First-principles data

A neutral Sb monovacancy (V_Sb) (site 3 of 3) in Al3GaIn2Sb6 (space group P1) (36-atom supercell, referenced to the pure elements) was studied in r2SCAN+rVV10 (remark: doubtful), where its formation energy E_f equals 3.1 eV.